CoV3O8 (Iba2) by r²SCAN+U -> bulk modulus 122 GPa